Simulation summary

gaseous ZnMe(OAc), name: (acetato)(methyl)zinc by binary-encounter-Bethe (BEB) theory on G0W0 levels//ωB97X-D3(BJ) (remark: not checked against measurements) → electron energy E$_{max}$ at peak ionization cross section 92 eV
gaseous InH2(iPr), name: dihydrido(isopropyl)indium by binary-encounter-Bethe (BEB) theory on G0W0 levels//ωB97X-D3(BJ) (remark: not checked against measurements) → electron energy E$_{max}$ at peak ionization cross section 71 eV
gaseous AsF2Cl, name: chlorodifluoroarsine by binary-encounter-Bethe (BEB) theory on G0W0 levels//ωB97X-D3(BJ) (remark: not checked against measurements) → electron energy E$_{max}$ at peak ionization cross section 87 eV
gaseous ZnCl2, name: zinc dichloride by binary-encounter-Bethe (BEB) theory on G0W0 levels//ωB97X-D3(BJ) (remark: not checked against measurements) → electron energy E$_{max}$ at peak ionization cross section 76 eV
gaseous SiH2(NH2), name: amidodihydridosilicon by binary-encounter-Bethe (BEB) theory on G0W0 levels//ωB97X-D3(BJ) (remark: not checked against measurements) → electron energy E$_{max}$ at peak ionization cross section 64 eV
gaseous BCl2(OH), name: dichloro(hydroxy)borane by binary-encounter-Bethe (BEB) theory on G0W0 levels//ωB97X-D3(BJ) (remark: not checked against measurements) → electron energy E$_{max}$ at peak ionization cross section 76 eV
gaseous AlMe2(SiMe3), name: dimethyl(trimethylsilyl)aluminium by binary-encounter-Bethe (BEB) theory on G0W0 levels//ωB97X-D3(BJ) (remark: not checked against measurements) → electron energy E$_{max}$ at peak ionization cross section 65 eV
gaseous SnMeF3, name: trifluoro(methyl)tin by binary-encounter-Bethe (BEB) theory on G0W0 levels//ωB97X-D3(BJ) (remark: not checked against measurements) → electron energy E$_{max}$ at peak ionization cross section 97 eV
gaseous HOCl, name: hypochlorous acid by binary-encounter-Bethe (BEB) theory on G0W0 levels//ωB97X-D3(BJ) (remark: not checked against measurements) → electron energy E$_{max}$ at peak ionization cross section 82 eV
gaseous AlCl(NEt2), name: chloro(diethylamido)aluminium by binary-encounter-Bethe (BEB) theory on G0W0 levels//ωB97X-D3(BJ) (remark: not checked against measurements) → electron energy E$_{max}$ at peak ionization cross section 68 eV
gaseous BH2F, name: fluoroborane by binary-encounter-Bethe (BEB) theory on G0W0 levels//ωB97X-D3(BJ) (remark: not checked against measurements) → electron energy E$_{max}$ at peak ionization cross section 93 eV
gaseous SbH2Et, name: ethyldihydridoantimony by binary-encounter-Bethe (BEB) theory on G0W0 levels//ωB97X-D3(BJ) (remark: not checked against measurements) → electron energy E$_{max}$ at peak ionization cross section 62 eV
gaseous SnH2(NH2), name: amidodihydridotin by binary-encounter-Bethe (BEB) theory on G0W0 levels//ωB97X-D3(BJ) (remark: not checked against measurements) → electron energy E$_{max}$ at peak ionization cross section 60 eV
gaseous Se(NEt2)(OH), name: (diethylamido)(hydroxo)selenium by binary-encounter-Bethe (BEB) theory on Hartree-Fock orbitals with an ωB97M-V threshold (remark: not checked against measurements) → electron energy E$_{max}$ at peak ionization cross section 76 eV
gaseous SeCl(OEt), name: chloro(ethoxo)selenium by binary-encounter-Bethe (BEB) theory on G0W0 levels//ωB97X-D3(BJ) (remark: not checked against measurements) → electron energy E$_{max}$ at peak ionization cross section 72 eV
gaseous ZnMe2(NCMe), name: (acetonitrile)dimethylzinc by binary-encounter-Bethe (BEB) theory on G0W0 levels//ωB97X-D3(BJ) (remark: not checked against measurements) → electron energy E$_{max}$ at peak ionization cross section 78 eV
gaseous SeH(NEt2), name: (diethylamido)hydridoselenium by binary-encounter-Bethe (BEB) theory on Hartree-Fock orbitals with an ωB97M-V threshold (remark: not checked against measurements) → electron energy E$_{max}$ at peak ionization cross section 71 eV
gaseous Sn(Me-amd)2, name: bis(N,N'-dimethylacetamidinato)tin by binary-encounter-Bethe (BEB) theory on G0W0 levels//ωB97X-D3(BJ) (remark: not checked against measurements) → electron energy E$_{max}$ at peak ionization cross section 70 eV
gaseous SiF2ClBr, name: bromochlorodifluorosilane by binary-encounter-Bethe (BEB) theory on G0W0 levels//ωB97X-D3(BJ) (remark: not checked against measurements) → electron energy E$_{max}$ at peak ionization cross section 81 eV
gaseous GaCpMe2, name: (cyclopentadienyl)dimethylgallium by binary-encounter-Bethe (BEB) theory on G0W0 levels//ωB97X-D3(BJ) (remark: not checked against measurements) → electron energy E$_{max}$ at peak ionization cross section 71 eV
gaseous CH3C≡CH, name: propyne by binary-encounter-Bethe (BEB) theory on G0W0 levels//ωB97X-D3(BJ) (remark: not checked against measurements) → electron energy E$_{max}$ at peak ionization cross section 72 eV
gaseous SiH2(py), name: dihydrido(pyridine)silicon by binary-encounter-Bethe (BEB) theory on G0W0 levels//ωB97X-D3(BJ) (remark: not checked against measurements) → electron energy E$_{max}$ at peak ionization cross section 66 eV
gaseous InMe2(GeH3), name: (germyl)dimethylindium by binary-encounter-Bethe (BEB) theory on G0W0 levels//ωB97X-D3(BJ) (remark: not checked against measurements) → electron energy E$_{max}$ at peak ionization cross section 66 eV
gaseous B(SH)2, name: bis(sulfanyl)boron by binary-encounter-Bethe (BEB) theory on G0W0 levels//ωB97X-D3(BJ) (remark: not checked against measurements) → electron energy E$_{max}$ at peak ionization cross section 61 eV
gaseous SnCl3(NEt2), name: trichloro(diethylamido)tin by binary-encounter-Bethe (BEB) theory on G0W0 levels//ωB97X-D3(BJ) (remark: not checked against measurements) → electron energy E$_{max}$ at peak ionization cross section 70 eV
gaseous PO2I, name: iododioxophosphorus by binary-encounter-Bethe (BEB) theory on G0W0 levels//ωB97X-D3(BJ) (remark: not checked against measurements) → electron energy E$_{max}$ at peak ionization cross section 76 eV
gaseous H2NO, name: aminoxyl radical by binary-encounter-Bethe (BEB) theory on G0W0 levels//ωB97X-D3(BJ) (remark: not checked against measurements) → electron energy E$_{max}$ at peak ionization cross section 90 eV
gaseous InMe(NiPr2), name: (diisopropylamido)(methyl)indium by binary-encounter-Bethe (BEB) theory on G0W0 levels//ωB97X-D3(BJ) (remark: not checked against measurements) → electron energy E$_{max}$ at peak ionization cross section 72 eV
gaseous InMe2(AsH3), name: (arsine)dimethylindium by binary-encounter-Bethe (BEB) theory on G0W0 levels//ωB97X-D3(BJ) (remark: not checked against measurements) → electron energy E$_{max}$ at peak ionization cross section 64 eV
gaseous GaCl3(thf), name: trichloro(tetrahydrofuran)gallium by binary-encounter-Bethe (BEB) theory on G0W0 levels//ωB97X-D3(BJ) (remark: not checked against measurements) → electron energy E$_{max}$ at peak ionization cross section 75 eV
gaseous Li(O2CH), name: (formato)lithium by binary-encounter-Bethe (BEB) theory on G0W0 levels//ωB97X-D3(BJ) (remark: not checked against measurements) → electron energy E$_{max}$ at peak ionization cross section 86 eV
gaseous SnCl3(NHtBu), name: (tert-butylamido)trichlorotin by binary-encounter-Bethe (BEB) theory on G0W0 levels//ωB97X-D3(BJ) (remark: not checked against measurements) → electron energy E$_{max}$ at peak ionization cross section 70 eV